First-principles data

ScRhGaAl4 (space group P4/mmm, No. 123) by LDA => cell volume per atom 16.2 Å³ per atom